{"formula": "bare, unpassivated (0001) surface of the α polymorph of Al2O3", "case": "surface Al atom (bonded to 5 O; 1.6 Å below the adsorbate-free surface's top heavy atom; one of 2 alike) beside intact adsorbed WOCl4, coverage 0.73 per nm²", "xc": "r²SCAN ΔSCF on r²SCAN+rVV10 geometries", "remark": "its lab check passed, but had no case like this; partly dissociated, with a bond stretched by over 18%; at best metastable, as a reacted form is lower; a bond of the surface opens", "Al 2p3/2 core-level shift with respect to the substrate line [eV]": 0.01, "Al 2p3/2 initial-state shift vs. the substrate line [eV]": -0.08, "final-state (screening) contribution to the Al 2p3/2 binding energy shift from the substrate line [eV]": 0.09}